Simulation summary

- 5-layer stack of WS2 in AbA CaC BcB CaC AcA stacking, stacking sequence read from the bottom up, capital letters denote anions: rev-vdW-DF2 with spin-orbit coupling (remark: not checked against measurements) E_CBM(0.53 Γ→K) − E_vac (top side) -4.413 eV, proportion of the conduction-band-edge state localised in layer 1 from the bottom 5 %, proportion of the conduction-band-edge state localised in layer 2 from the bottom 23 %, proportion of the conduction-band-edge state localised in layer 3 from the bottom 45 %, proportion of the conduction-band-edge state localised in layer 4 from the bottom 23 %, proportion of the conduction-band-edge state localised in layer 5 from the bottom 4 %